C at the coincidence interface of Cu(111) with bcc Ta(110), 0.78 nm² of interface per solute atom, supercell with 14:10 surface cells, rotation angle 10.2°, in-plane strains in Ta of 3.1% and -2.7%
functional: r²SCAN
remark: not checked against measurements; an idealized interface, with no sites tried inside the Ta; the conductor would break within itself first
free-surface segregation energy from an interstitial site in bulk Cu (negative if bound) (solute on the Ta fracture surface): -3.96 eV